DFT results

amorphous InGaZnO₄ generated with a cooling rate of 270 K/ps, O atom (neighbours Ga at 1.78 Å (which has 4 O), Ga at 1.79 Å (5 O)), quenched sample #6, defects: none, rearranged to lower energy, broadening: 1 eV, energy calibration: measured ZnO peak by r2SCAN with half a core hole (remark: such values missed their lab check; a learned potential made the glass) => X-ray absorption onset E_onset at the O K edge (0.25 Mb criterion) 532.10 eV, centroid energy of the O K-edge absorption spectrum between 528 and 548 eV 538.84 eV, O K-edge XANES peak energy (peak 1 of 2) 535.5 eV, energy of the 2nd of 2 maxima in the oxygen K-edge X-ray absorption spectrum 537.6 eV
amorphous In-Ga mixed oxide with a molar In-to-Ga ratio of 2:1, O atom (neighbours Ga at 1.81 Å (which has 4 O), In at 2.05 Å (6 O), In at 2.08 Å (6 O); 3.52 Å from the defect) at an O vacancy (charge +2; the missing O was bonded to 2 In and 1 Ga; nearest metals Ga at 1.9 Å, In at 2.5 Å, In at 2.8 Å, In at 3.2 Å and In at 3.6 Å), broadened by 1 eV, energy scale aligned to the experimental peak of ZnO by r2SCAN with half a core hole (remark: such values missed their lab check; a learned potential made the glass; includes a lasting rearrangement of the glass) => X-ray absorption onset E_onset at the O K edge (0.25 Mb criterion) 532.38 eV, centroid energy of the O K-edge absorption spectrum between 528 and 548 eV 539.35 eV, O K-edge XANES peak energy (peak 1 of 2) 534.2 eV, energy of the 2nd of 2 maxima in the oxygen K-edge X-ray absorption spectrum 539.4 eV
amorphous In-Ga-Zn-O (In:Ga:Zn = 2:1:3), O atom (of a hydroxyl; neighbours In at 2.15 Å (which has 6 O), In at 2.17 Å (5 O), In at 2.40 Å (6 O); H at 0.994 Å; 0.99 Å from the defect) at interstitial H (charge +1; as a hydroxyl; nearest metals In at 2.6 Å, Ga at 2.6 Å, In at 2.7 Å, In at 3.1 Å and In at 3.2 Å), broadened by 1 eV, energy scale aligned to the experimental peak of ZnO by r2SCAN with half a core hole (remark: such values missed their lab check; a learned potential made the glass; includes a lasting rearrangement of the glass) => X-ray absorption onset E_onset at the O K edge (0.25 Mb criterion) 533.12 eV, centroid energy of the O K-edge absorption spectrum between 528 and 548 eV 540.18 eV, O K-edge XANES peak energy (peak 1 of 3) 534.3 eV, energy of the 2nd of 3 maxima in the oxygen K-edge X-ray absorption spectrum 535.8 eV, energy of the 3rd of 3 peaks in the O K-edge XAS spectrum 540.5 eV
amorphous Ga-Zn mixed oxide with a molar Ga-to-Zn ratio of 1:1, O atom (neighbours Ga at 1.85 Å (which has 4 O), Ga at 1.86 Å (4 O), Zn at 2.10 Å (3 O); 3.36 Å from the defect) at an O vacancy (charge 0; the missing O was bonded to 2 Ga and 1 Zn; nearest metals Ga at 1.6 Å, Zn at 1.7 Å, Ga at 2.8 Å, Zn at 3.0 Å and Ga at 3.2 Å), broadened by 1 eV, energy scale aligned to the experimental peak of ZnO by LAK with a full core hole on r2SCAN geometries (remark: such values missed their lab check; a learned potential made the glass) => X-ray absorption onset E_onset at the O K edge (0.25 Mb criterion) 532.11 eV, centroid energy of the O K-edge absorption spectrum between 528 and 548 eV 538.62 eV, O K-edge XANES peak energy (peak 1 of 2) 534.2 eV, energy of the 2nd of 2 maxima in the oxygen K-edge X-ray absorption spectrum 547.4 eV
amorphous In-Ga-Zn oxide (In:Ga:Zn = 5:1:6), O atom (neighbours Zn at 1.91 Å (which has 4 O), Zn at 1.97 Å (5 O), Zn at 2.05 Å (5 O), In at 2.06 Å (5 O)), defect-free, quenched sample 5, 1 eV broadening, energy scale calibrated to ZnO's measured peak by r2SCAN with half a core hole (remark: such values missed their lab check; a learned potential made the glass) => X-ray absorption onset E_onset at the O K edge (0.25 Mb criterion) 531.66 eV, centroid energy of the O K-edge absorption spectrum between 528 and 548 eV 538.94 eV, oxygen K-shell absorption peak energy Ep (only peak) 537.8 eV
amorphous In-Ga-Zn-O (In:Ga:Zn = 4:1:1), O atom (neighbours In at 2.18 Å (which has 5 O), In at 2.26 Å (5 O), In at 2.31 Å (6 O), In at 2.35 Å (5 O); 2.15 Å from the defect) at an O vacancy (charge +2; the missing O was bonded to 2 In and 1 Zn; nearest metals Zn at 1.9 Å, In at 1.9 Å, In at 2.3 Å, In at 3.1 Å and In at 3.2 Å), broadened by 1 eV, energy scale aligned to the experimental peak of ZnO by LAK with a full core hole on r2SCAN geometries (remark: such values missed their lab check; a learned potential made the glass) => X-ray absorption onset E_onset at the O K edge (0.25 Mb criterion) 530.83 eV, centroid energy of the O K-edge absorption spectrum between 528 and 548 eV 537.91 eV, O K-edge XANES peak energy (peak 1 of 2) 532.2 eV, energy of the 2nd of 2 maxima in the oxygen K-edge X-ray absorption spectrum 539.5 eV
amorphous In-Ga oxide (In:Ga = 1:2), O atom (of a hydroxyl; neighbours Ga at 1.96 Å (which has 5 O), In at 2.23 Å (6 O); H at 0.971 Å; 0.97 Å from the defect) at interstitial H (charge +1; as a hydroxyl; nearest metals Ga at 2.5 Å, Ga at 2.7 Å, Ga at 2.7 Å, In at 2.7 Å and Ga at 3.3 Å), 1 eV broadening, energy scale calibrated to ZnO's measured peak by r2SCAN with half a core hole (remark: such values missed their lab check; a learned potential made the glass) => X-ray absorption onset E_onset at the O K edge (0.25 Mb criterion) 533.91 eV, centroid energy of the O K-edge absorption spectrum between 528 and 548 eV 540.11 eV, O K-edge XANES peak energy (peak 1 of 3) 535.9 eV, energy of the 2nd of 3 maxima in the oxygen K-edge X-ray absorption spectrum 538.7 eV, energy of the 3rd of 3 peaks in the O K-edge XAS spectrum 542.8 eV
amorphous In-Zn oxide (In:Zn = 5:1), O atom (neighbours Zn at 1.98 Å (which has 4 O), In at 2.14 Å (5 O), In at 2.15 Å (6 O), In at 2.39 Å (5 O)), defect-free, quenched sample 3, 1 eV broadening, energy scale calibrated to ZnO's measured peak by LAK with a full core hole on r2SCAN geometries (remark: such values missed their lab check; a learned potential made the glass) => X-ray absorption onset E_onset at the O K edge (0.25 Mb criterion) 531.22 eV, centroid energy of the O K-edge absorption spectrum between 528 and 548 eV 538.36 eV, O K-edge XANES peak energy (peak 1 of 4) 533.2 eV, energy of the 2nd of 4 maxima in the oxygen K-edge X-ray absorption spectrum 535.3 eV, energy of the 3rd of 4 peaks in the O K-edge XAS spectrum 538.4 eV, O K-edge XAS peak position (4th of 4 peaks) 543.2 eV
amorphous In-Ga-Zn-O (In:Ga:Zn = 1:4:1), O atom (neighbours Ga at 1.85 Å (which has 4 O), Ga at 1.98 Å (5 O), In at 2.20 Å (6 O), Zn at 2.24 Å (5 O)), sample 3, generated by quenching, no defect introduced, smeared by 1 eV, energy axis anchored to the peak position measured for ZnO by r2SCAN with a full core hole (remark: such values missed their lab check; a learned potential made the glass) => X-ray absorption onset E_onset at the O K edge (0.25 Mb criterion) 532.93 eV, centroid energy of the O K-edge absorption spectrum between 528 and 548 eV 538.47 eV, O K-edge XANES peak energy (peak 1 of 2) 535.1 eV, energy of the 2nd of 2 maxima in the oxygen K-edge X-ray absorption spectrum 546.6 eV
amorphous In-Ga-Zn-O (In:Ga:Zn = 1:3:6), O atom (neighbours Zn at 1.85 Å (which has 3 O), Zn at 2.03 Å (4 O), Zn at 2.07 Å (4 O), In at 2.18 Å (5 O)), sample 8, generated by quenching, no defect introduced, smeared by 1 eV, energy axis anchored to the peak position measured for ZnO by r2SCAN with half a core hole (remark: such values missed their lab check; a learned potential made the glass) => X-ray absorption onset E_onset at the O K edge (0.25 Mb criterion) 531.65 eV, centroid energy of the O K-edge absorption spectrum between 528 and 548 eV 538.89 eV, O K-edge XANES peak energy (peak 1 of 4) 533.5 eV, energy of the 2nd of 4 maxima in the oxygen K-edge X-ray absorption spectrum 537.0 eV, energy of the 3rd of 4 peaks in the O K-edge XAS spectrum 538.9 eV, O K-edge XAS peak position (4th of 4 peaks) 545.2 eV
amorphous In-Ga-Zn-O (In:Ga:Zn = 2:1:1), O atom (of a hydroxyl; neighbours Ga at 1.98 Å (which has 4 O), Zn at 2.26 Å (5 O), In at 2.28 Å (6 O); H at 1.016 Å; 1.02 Å from the defect) at interstitial H (charge +1; as a hydroxyl; nearest metals Ga at 2.3 Å, Zn at 2.5 Å, In at 2.7 Å, Ga at 2.7 Å and Zn at 2.8 Å), broadened by 1 eV, energy scale aligned to the experimental peak of ZnO by r2SCAN with a full core hole (remark: such values missed their lab check; a learned potential made the glass) => X-ray absorption onset E_onset at the O K edge (0.25 Mb criterion) 533.58 eV, centroid energy of the O K-edge absorption spectrum between 528 and 548 eV 539.45 eV, O K-edge XANES peak energy (peak 1 of 3) 536.7 eV, energy of the 2nd of 3 maxima in the oxygen K-edge X-ray absorption spectrum 538.9 eV, energy of the 3rd of 3 peaks in the O K-edge XAS spectrum 545.3 eV
amorphous In-Ga-Zn-O (In:Ga:Zn = 1:1:2), hydroxyl's O at interstitial H (charge +1) by r2SCAN with half a core hole (remark: such values missed their lab check; a learned potential made the glass; some sites include a lasting rearrangement of the glass) => site-averaged oxygen K-edge X-ray absorption onset for the 3 atoms bound to 1 indium and 1 gallium (taken at 0.25 Mb after 1 eV broadening and calibration to the experimental peak of ZnO) 533.16 eV, mean O K-edge NEXAFS onset of the 3 sites having 1 In, 1 Ga and 1 Zn as bonded neighbours (threshold of 0.25 Mb, spectra broadened by 1 eV and calibrated to the experimental peak of ZnO) 534.05 eV, site-averaged oxygen K-edge X-ray absorption onset for the 9 atoms bound to 1 indium and 2 zinc (taken at 0.25 Mb after 1 eV broadening and calibration to the experimental peak of ZnO) 533.65 eV, site-averaged O K-edge XANES onset energy (3 sites with 3 Zn nearest neighbors, 0.25 Mb cross-section criterion, 1 eV broadening, energy scale aligned with the measured ZnO peak) 533.73 eV, E_centroid (O K-edge XAS, 528–548 eV, 1 eV broadening, calibrated to expt. ZnO peak, avg. of 34 sites) 540.07 eV, O K-edge XANES centroid energy (min. of 34 sites, range 528–548 eV, broadening 1 eV, calibrated to the expt. ZnO peak) 539.63 eV
amorphous In-Zn oxide (In:Zn = 1:2), O atom (neighbours Zn at 1.94 Å (which has 4 O), Zn at 2.03 Å (3 O), In at 2.11 Å (5 O), Zn at 2.22 Å (5 O); 3.25 Å from the defect) at an O vacancy (charge 0; the missing O was bonded to 3 In and 2 Zn; nearest metals Zn at 1.6 Å, In at 1.9 Å, In at 2.4 Å, Zn at 2.4 Å and In at 2.7 Å), 1 eV broadening, energy scale calibrated to ZnO's measured peak by r2SCAN with a full core hole (remark: such values missed their lab check; a learned potential made the glass; includes a lasting rearrangement of the glass) => X-ray absorption onset E_onset at the O K edge (0.25 Mb criterion) 531.32 eV, centroid energy of the O K-edge absorption spectrum between 528 and 548 eV 538.55 eV, O K-edge XANES peak energy (peak 1 of 2) 534.6 eV, energy of the 2nd of 2 maxima in the oxygen K-edge X-ray absorption spectrum 538.9 eV
amorphous In-Ga mixed oxide with a molar In-to-Ga ratio of 3:1, O atom (neighbours Ga at 1.85 Å (which has 4 O), In at 2.16 Å (5 O), In at 2.24 Å (3 O); 3.08 Å from the defect) at an O vacancy (charge 0; the missing O was bonded to 3 In; nearest metals In at 1.6 Å, In at 2.2 Å, In at 2.6 Å, In at 2.8 Å and Ga at 3.0 Å), broadened by 1 eV, energy scale aligned to the experimental peak of ZnO by r2SCAN with a full core hole (remark: such values missed their lab check; a learned potential made the glass) => X-ray absorption onset E_onset at the O K edge (0.25 Mb criterion) 531.79 eV, centroid energy of the O K-edge absorption spectrum between 528 and 548 eV 538.05 eV, O K-edge XANES peak energy (peak 1 of 3) 534.4 eV, energy of the 2nd of 3 maxima in the oxygen K-edge X-ray absorption spectrum 538.0 eV, energy of the 3rd of 3 peaks in the O K-edge XAS spectrum 541.9 eV
In₂O₃ in the amorphous phase, O atom (neighbours In at 2.00 Å (which has 4 O), In at 2.13 Å (6 O), In at 2.14 Å (6 O); 2.74 Å from the defect) at an O vacancy (charge +2; the missing O was bonded to 4 In; nearest metals In at 2.3 Å, In at 2.5 Å, In at 2.5 Å, In at 2.7 Å and In at 3.7 Å), broadened by 1 eV, energy scale aligned to the experimental peak of ZnO by r2SCAN with half a core hole (remark: such values missed their lab check; a learned potential made the glass) => X-ray absorption onset E_onset at the O K edge (0.25 Mb criterion) 530.66 eV, centroid energy of the O K-edge absorption spectrum between 528 and 548 eV 538.44 eV, O K-edge XANES peak energy (peak 1 of 6) 532.4 eV, energy of the 2nd of 6 maxima in the oxygen K-edge X-ray absorption spectrum 533.7 eV, energy of the 3rd of 6 peaks in the O K-edge XAS spectrum 538.9 eV, O K-edge XAS peak position (4th of 6 peaks) 540.5 eV
amorphous Ga-Zn mixed oxide with a molar Ga-to-Zn ratio of 1:5, O atom (neighbours Zn at 1.90 Å (which has 3 O), Zn at 1.93 Å (3 O), Zn at 1.95 Å (5 O), Zn at 2.04 Å (5 O)), sample 2, generated by quenching, no defect introduced, smeared by 1 eV, energy axis anchored to the peak position measured for ZnO by LAK with a full core hole on r2SCAN geometries (remark: such values missed their lab check; a learned potential made the glass) => X-ray absorption onset E_onset at the O K edge (0.25 Mb criterion) 531.81 eV, centroid energy of the O K-edge absorption spectrum between 528 and 548 eV 538.66 eV, O K-edge XANES peak energy (peak 1 of 4) 532.8 eV, energy of the 2nd of 4 maxima in the oxygen K-edge X-ray absorption spectrum 536.4 eV, energy of the 3rd of 4 peaks in the O K-edge XAS spectrum 541.4 eV, O K-edge XAS peak position (4th of 4 peaks) 545.4 eV